Compound	System	Method	Remark	Result
KNbO3/LaSc0.75Lu0.25O3 on KNbO3(001)	-	a dielectric-dependent hybrid + spin-orbit coupling	this method failed a lab check: barrier for electrons	band offset CBM(LaSc0.75Lu0.25O3) − CBM(KNbO3) 3.381 eV
largely disordered Cd3Hf/zirconia, with 4.5 O/nm² at the interface	-	r2SCAN with HSE06 band edges	a learned potential made the glass; doubtful	hole Schottky barrier 4.055 eV
junction between gallium arsenide and In0.125Al0.5625Ga0.3125As0.75P0.25 on a (001) GaAs substrate	-	HSE06 + spin-orbit coupling	-	band offset CBM(In0.125Al0.5625Ga0.3125As0.75P0.25) − CBM(GaAs) 0.255 eV; band offset VBM(GaAs) − VBM(In0.125Al0.5625Ga0.3125As0.75P0.25) 0.386 eV; computed energy gap of GaAs 1.304 eV; computed energy gap of In0.125Al0.5625Ga0.3125As0.75P0.25 1.946 eV
amorphous Sc1O1.29N0.14 on Si	-	dielectric-dependent PBE0	a learned potential made the glass; this method failed its lab check	computed band-gap energy of the gate insulator 5.055 eV
palladium/SiGe(100) interface	-	DFT-r2SCAN	-	interfacial energy -3.49 J m-2
Pt(001)/GaN(0001) interface with Sb on the N site	1.42×10¹⁴ per cm²	DFT-r2SCAN	a nearly equal site gives another shift; carriers limit the shift; a lone dopant may differ; an idealized interface; this method failed its lab check on Si and Ge	change in electron barrier height upon doping -1.00 eV
monolayer SnS2 on Co(0001)	-	r2SCAN+rVV10	the sheet didn't stay whole	W_ad (unrelaxed) 3.328 J m-2; height of the monolayer above the substrate surface 1.787 Å; WF of the contact 5.149 eV; change in E_vac after adding the 2D layer 0.088 eV
monolayer MoS2 on Pb(110)	-	r2SCAN+rVV10 with HSE06 band edges	this method failed a lab check: a barrier's change between two contacts, against spectra	electron Schottky barrier 0.285 eV; hole Schottky barrier 1.793 eV
Nb on SiGe(110)	-	r2SCAN with HSE06 band edges	-	electron Schottky barrier 0.60 eV; hole Schottky barrier 0.44 eV
body-centered cubic molybdenum(111) on a trigonal CaCd2As2(0001) substrate	-	r2SCAN+rVV10	-	d_min (film–substrate) 2.57 Å; interface dipole (ID) 0.09 eV
trigonal Cs2PtC2(10-10) on an orthorhombic lanthanum scandate (100) substrate	-	r2SCAN+rVV10	-	interfacial work of separation 0.36 J m-2; d_min (film–substrate) 2.86 Å; interface dipole (ID) -1.23 eV
AlSc/alumina	-	r2SCAN with HSE06 band edges	a learned potential made the glass; doubtful	hole Schottky barrier 4.838 eV
tungsten(110) on lanthanum gallate (120) (orthorhombic perovskite structure)	-	r2SCAN+rVV10	the interface didn't stay intact; this method failed a lab check: a work of adhesion's change between two substrates	interfacial work of separation 2.16 J m-2; adhesion energy W_ad (capped at twice the metal's surface energy) 2.16 J m-2; Young contact angle θ_Y 117 deg
3C-Ag(100) on a cubic zinc telluride (100) substrate	-	r2SCAN+rVV10	-	d_min (film–substrate) 2.60 Å; interface dipole (ID) -0.08 eV
amorphous Ta0.7Mg0.3O2.05 on monolayer WSe2	-	dielectric-dependent PBE0	a learned potential made the glass; this method failed its lab check	computed band-gap energy of the gate insulator 5.966 eV
cubic rhodium silicide (110) on a tetragonal InGaAs2(112) [zincblende (110)] substrate	-	r2SCAN+rVV10	this method failed a lab check: work of separation	interfacial work of separation 1.31 J m-2
Ca5Si3/silicon(100) interface, with Sc segregation	-	DFT-r2SCAN	-	interfacial energy 0.06 J m-2
hexagonal boron nitride (0001) on triclinic Te3SeO8(001)	-	r2SCAN+rVV10 with HSE06 band edges	-	band offset VBM(BN) − VBM(Te3SeO8) 0.49 eV; band offset CBM(BN) − CBM(Te3SeO8) 2.09 eV
Mg in place of Al or Ga at the interface of Al0.5Ga0.5As on GaAs(001)	0.78×10¹⁴ per cm²	DFT-r2SCAN	-	E_seg (relative to bulk GaAs) 0.00 eV; E_seg (relative to bulk Al0.5Ga0.5As) -0.04 eV
Ta0.6Hf0.4O2.3 deposited on gallium nitride	-	r2SCAN with hybrid band edges	a learned potential made the glass; this method failed a lab check: barrier for electrons	electron tunneling barrier 1.561 eV
Lu3Si5 on Si(111), with segregated Mo	-	r2SCAN with HSE06 band edges	this method failed its lab check	electron Schottky barrier 0.31 eV; hole Schottky barrier 0.81 eV
Pa-3 PdAs2(110) on Pm-3n Mo3Ga(110)	-	r2SCAN+rVV10	-	interfacial work of separation 3.76 J m-2; d_min (film–substrate) 2.48 Å; contact potential across the interface 0.94 eV
CaPb3 on ZnO(0001)	-	r2SCAN with HSE06 band edges	this method failed its lab check	electron Schottky barrier -0.22 eV; hole Schottky barrier 2.72 eV
rhombohedral NaHoS2(10-14) on tetragonal silver aluminum sulfide (110)	-	r2SCAN+rVV10 with HSE06 band edges	4f levels left out	band offset VBM(NaHoS2) − VBM(AgAlS2) -0.60 eV; band offset CBM(NaHoS2) − CBM(AgAlS2) -0.68 eV